1. InNbBr6 [P312]: r²SCAN+rVV10 density 4.52 g/cc, formation energy with respect to competing phases 84 meV per atom, E$_{coh}$ per atom 3.26 eV/atom